Simulation summary

Sm2BeB2O7 (space group P212121); HSE06 (remark: 4f moments left out); magnetic moment 0.0 μB per atom
Fe5NiO8 (space group C2/m); r2SCAN+U; magnetic moment 0.4 μB per atom
Al3Cs2F12Na (space group R-3m); r2SCAN; magnetic moment 0.0 μB per atom
silver indium telluride (AgInTe2) (space group R-3m); r2SCAN; magnetic moment 0.0 μB per atom
ordered Rb1.5K0.5S (space group P4_2/mcm); r2SCAN+rVV10; magnetic moment 0.0 μB per atom
monoclinic silver carbonate; r2SCAN+rVV10; magnetic moment 0.0 μB per atom
Cs3Cu3P2 (space group R-3m); r2SCAN; magnetic moment 0.0 μB per atom
BaCsLaO6W (space group R3); r2SCAN; magnetic moment 0.0 μB per atom
nickel hydride (NiH) (space group F-43m); r2SCAN; magnetic moment 0.0 μB per atom
MnO6Sr2Tc (space group I4/m); r2SCAN+U; magnetic moment 0.2 μB per atom
Ni2O5P (space group I4_1/amd); r2SCAN; magnetic moment 0.0 μB per atom
hexagonal RbMnCl3 (space group P63/mmc); r2SCAN+U; magnetic moment 0.0 μB per atom
Ca2CrN4Si (space group C2); r2SCAN+rVV10 (remark: the magnetic order is undecided); magnetic moment 0.2 μB per atom
Br3CsNb (space group P6_3/mmc); PBE; magnetic moment 0.0 μB per atom
Ba2BrP (space group P6_3/mmc); r2SCAN+rVV10; magnetic moment 0.0 μB per atom
MnFeOF5 (space group P1); r2SCAN+rVV10; magnetic moment 0.0 μB per atom
CdF7Rh (space group Cmcm); r2SCAN; magnetic moment 0.0 μB per atom
RbCdP (space group P4/nmm); HSEsol; magnetic moment 0.0 μB per atom
GeHgSe4Zn (space group I-4); r2SCAN+rVV10; magnetic moment 0.0 μB per atom
Cr2H13Li5 (space group P1); r2SCAN; magnetic moment 0.0 μB per atom
Cl5PSr4 (space group Immm); r2SCAN; magnetic moment 0.0 μB per atom
ordered Na0.5Li0.5MgN (space group P4/nmm); r2SCAN; magnetic moment 0.0 μB per atom
As2O6SnTl2 (space group P-3m1); r2SCAN+rVV10; magnetic moment 0.0 μB per atom
Ca2InS4Sc (space group Cmmm); r2SCAN+rVV10; magnetic moment 0.0 μB per atom
ordered Sc3Cd0.5Zn0.5N (space group Fm-3m); r2SCAN; magnetic moment 0.0 μB per atom
cesium germanium chloride (CsGeCl3) (space group Ama2); HSEsol; magnetic moment 0.0 μB per atom
YbHf2Ta3Ge3 (space group I4/mmm); r2SCAN; magnetic moment 0.0 μB per atom
Ga2GeN4Zn (space group I-42m); r2SCANh; magnetic moment 0.0 μB per atom
herzenbergite (tin monosulfide); r2SCAN; magnetic moment 0.0 μB per atom
Ni2ScSi3 (space group I4/mmm); r2SCAN; magnetic moment 0.1 μB per atom
KPd3Te3 (space group Immm); r2SCAN+rVV10; magnetic moment 0.0 μB per atom
Hf2Co17 (space group R-3m); r2SCAN; magnetic moment 1.5 μB per atom